{"compound": "LaCu2Al5", "space_group": "Immm", "method": "r²SCAN", "11 component of the elastic stiffness tensor in Voigt notation [GPa]": 178, "12 component of the elastic stiffness tensor in Voigt notation [GPa]": 58.2, "13 component of the elastic stiffness tensor in Voigt notation [GPa]": 46.3, "22 component of the elastic stiffness tensor in Voigt notation [GPa]": 195, "23 component of the elastic stiffness tensor in Voigt notation [GPa]": 50.7, "33 component of the elastic stiffness tensor in Voigt notation [GPa]": 177}
{"compound": "SmPtSn", "space_group": "P-62m", "method": "r²SCAN", "ρλ figure of merit along the worst transport axis [×10⁻¹⁶ Ω m²]": 51.9}
{"compound": "Cu2ZrSeS2", "space_group": "C2/m", "method": "HSE06", "theoretical energy band gap [eV]": 1.03}
{"compound": "ScZr2Rh9", "space_group": "P4/mmm", "method": "r²SCAN", "enthalpy of formation [eV per atom]": -0.71}
{"compound": "La3AlSn3", "space_group": "C2/m", "method": "r²SCAN", "principal EFG component V_zz at the Al site [×10²¹ V/m²]": 0.66, "η_Q(Al)": 0.43, "abs(C_Q) for Al [MHz]": 2.32, "highest pure quadrupole resonance frequency of aluminum [MHz]": 0.674}
{"compound": "La2Ga2Al5", "space_group": "P4/mmm", "method": "r²SCAN", "orbital-resolved DOS at E_F for La 5d (eV⁻¹ per La atom)": 0.36, "orbital-resolved DOS at E_F for La 4f (eV⁻¹ per La atom)": 0.079, "orbital-resolved DOS at E_F for Ga 4s (eV⁻¹ per Ga atom)": 0.032, "orbital-resolved DOS at E_F for Ga 4p (eV⁻¹ per Ga atom)": 0.18, "orbital-resolved DOS at E_F for Al 3p (eV⁻¹ per Al atom)": 0.15}
{"compound": "CaPtZn2", "space_group": "Pnma", "method": "r²SCAN", "enthalpy of formation [eV per atom]": -0.68}
{"compound": "lutetium oxychloride", "space_group": "R-3m", "method": "r2SCAN+rVV10 shifted to the HSE06 gap", "n_o(589 nm)": 1.92, "refractive index for 589 nm light polarised parallel to the c-axis": 1.90}
{"compound": "Li5PuO6", "space_group": "C2/m", "method": "r²SCAN", "magnetic moment [μ_B/atom]": 0.08}
{"compound": "PaPt2Zn", "space_group": "R-3m", "method": "r²SCAN", "imaginary part of the dielectric constant due to interband transitions at 3 eV": 16, "imaginary part of the dielectric constant due to interband transitions at 5 eV": 8.5}
{"compound": "Zr4BiSb", "space_group": "I4mm", "method": "r²SCAN", "incompressibility [GPa]": 108}
{"compound": "NiIrZnIn", "space_group": "F-43m", "method": "r²SCAN", "Ir–In nearest-neighbor distance [Å]": 2.66, "Ni–Zn nearest-neighbor distance [Å]": 2.66}
{"compound": "Gd4PtCd", "space_group": "F-43m", "method": "r²SCAN", "number of 4d electrons per cadmium atom in filled states": 9.9, "DOS-weighted average of E − E_F over occupied Cd 4d states [eV]": -8.86}
{"compound": "Sc2Ni2BiSb", "space_group": "Pm", "method": "r²SCAN", "average Bader volume of Sc [Å^3]": 11.5, "average Bader volume of Ni [Å^3]": 17.1, "average Bader volume of Bi [Å^3]": 30.1, "average Bader volume of Sb [Å^3]": 28.6}
{"compound": "Mg2PdPt", "space_group": "Cmmm", "method": "r²SCAN", "unscreened intraband plasma energy [eV]": 6.80, "unscreened plasma energy (minimum over polarisation directions) [eV]": 6.11, "lowest plasmon energy [eV]": 15.55, "quasi-static Q_LSPR (−ε_1/ε_2) at 633 nm": 0.74, "solar-weighted absorptance of an optically thick sample [%]": 29, "T_lum (film thickness 10 nm) [%]": 31}
{"compound": "Ti3NSe", "space_group": "Cmcm", "method": "r²SCAN", "modulus of rigidity (G) [GPa]": 85.3, "Young's modulus E [GPa]": 218, "Poisson's ratio": 0.28, "ρ [g/cm³]": 5.86, "bulk modulus under hydrostatic loading [GPa]": 158, "A_U": 0.45}
{"compound": "K3AgO2", "space_group": "Pnnm", "method": "r²SCAN", "enthalpy of formation [eV per atom]": -1.06}
{"compound": "C34H24Cl2O6", "space_group": "P-1", "method": "HSE06", "theoretical energy band gap [eV]": 3.33}
{"compound": "MgZrIrPt", "space_group": "I-4m2", "method": "r²SCAN", "average volume per atom [Å^3/atom]": 16.6}
{"compound": "Ba2CoTiO6", "space_group": "C2/m", "method": "r2SCAN+U", "modulus of rigidity (G) [GPa]": 52.0, "Young's modulus E [GPa]": 137, "Poisson's ratio": 0.31, "ρ [g/cm³]": 5.95, "bulk modulus under hydrostatic loading [GPa]": 122, "A_U": 1.5}
{"compound": "CoOs(NH3)6(SCN)6", "space_group": "P-1", "method": "r2SCAN+rVV10", "number of 2p electrons per nitrogen atom in filled states": 4.0, "centroid of the occupied N 2p PDOS (E_VBM = 0) [eV]": -5.72, "number of 1s electrons per hydrogen atom in filled states": 0.4, "centroid of the occupied H 1s PDOS (E_VBM = 0) [eV]": -8.18, "number of 3p electrons per sulfur atom in filled states": 4.2, "centroid of the occupied S 3p PDOS (E_VBM = 0) [eV]": -3.74}
{"compound": "Ca4Pt3Au", "space_group": "P4/mmm", "method": "r²SCAN", "orbital-resolved DOS at E_F for Ca 3d (eV⁻¹ per Ca atom)": 0.15, "orbital-resolved DOS at E_F for Pt 5d (eV⁻¹ per Pt atom)": 0.086, "orbital-resolved DOS at E_F for Au 5d (eV⁻¹ per Au atom)": 0.024}
{"compound": "NbTeI3", "space_group": "P2/c", "method": "HSE06", "theoretical minimum vertical gap between the valence and conduction bands [eV]": 1.27, "theoretical fundamental gap including spin–orbit effects [eV]": 1.19, "theoretical minimum direct band gap with spin-orbit coupling [eV]": 1.24}
{"compound": "Y2Ni3RuGa4", "space_group": "P-4m2", "method": "r²SCAN", "real part ε_1 of the complex permittivity for 633 nm light": -7.6, "ε_2 at 633 nm": 17}
{"compound": "C6H12FeN8O8", "space_group": "P-1", "method": "r2SCAN+rVV10", "44 component of the elastic stiffness tensor in Voigt notation [GPa]": 8.1, "55 component of the elastic stiffness tensor in Voigt notation [GPa]": 9.6, "66 component of the elastic stiffness tensor in Voigt notation [GPa]": 12.6, "14 component of the elastic stiffness tensor in Voigt notation [GPa]": 2.5, "15 component of the elastic stiffness tensor in Voigt notation [GPa]": 6.8, "16 component of the elastic stiffness tensor in Voigt notation [GPa]": -2.5}
{"compound": "CoRuIr6", "space_group": "P4/mmm", "method": "r²SCAN", "average Bader volume of Co [Å^3]": 9.4, "average Bader volume of Ru [Å^3]": 12.3, "average Bader volume of Ir [Å^3]": 14.8}
{"compound": "Sc4CCl5", "space_group": "C2/m", "method": "r²SCAN", "number of 3d electrons per scandium atom in filled states": 1.8, "DOS-weighted average of E − E_F over occupied Sc 3d states [eV]": -3.09, "number of 2p electrons per carbon atom in filled states": 3.5, "DOS-weighted average of E − E_F over occupied C 2p states [eV]": -3.14, "number of 3p electrons per chlorine atom in filled states": 5.4, "DOS-weighted average of E − E_F over occupied Cl 3p states [eV]": -6.32}
{"compound": "PrFe4As12", "space_group": "Im-3", "method": "r²SCAN", "incompressibility [GPa]": 123}
{"compound": "Pd4Au", "space_group": "Immm", "method": "r²SCAN", "electronic DOS at the Fermi energy [per eV per atom]": 1.26}
{"compound": "Hf3Zr3FeGa2", "space_group": "P-62m", "method": "r²SCAN", "Zr–Fe nearest-neighbor distance [Å]": 2.58, "Hf–Ga nearest-neighbor distance [Å]": 2.91}
{"compound": "VIr5", "space_group": "Cmmm", "method": "r²SCAN", "average volume per atom [Å^3/atom]": 13.9}
{"compound": "AgPuI4", "space_group": "P2/m", "method": "r2SCAN+rVV10", "density of states effective mass for electrons [m_0]": 20, "effective density of states at the conduction band edge at room temperature [cm⁻³]": 2.3e+21, "energy separation to the next conduction band of the same spin [eV]": 0.15, "m_h [m_0]": 1.2, "in-plane hole effective mass [m_0]": 0.93, "valence-band density-of-states effective mass [m_0]": 1.4}